Formula, System, Method, Remark, Result
amorphous InGaZnO4 with 6.9 OH/nm², "band of the skeletal bend at O bonded to Al, C and Ga (mixed with the Al-O stretch of O bonded to Al, C and Ga; one mode per cell) at the reacting site before the step O-AlMe(OiPr)* + H2O → O-Al(OH)(OiPr)* + CH4 (earlier: AlMe2(OiPr) monomer binds at O-H and loses Me as CH4), 1.2 nm² supercell", PBEsol, "not checked against measurements; one small patch, and a learned potential made the glass; rough, from few k-points", "infrared intensity (per cell, summed over both in-plane directions) 58 km/mol"
the gas-phase ligand exchange Mo((CH3)3CN)2(N(CH3)2)2 + SiH2Cl2 → Mo((CH3)3CN)2(N(CH3)2)Cl + SiH2ClN(CH3)2, -, ωB97X-D3(BJ), -, reaction entropy at 298 K and 1 bar 3.7 J/(mol K); zero-point contribution to the reaction enthalpy 4.5 kJ/mol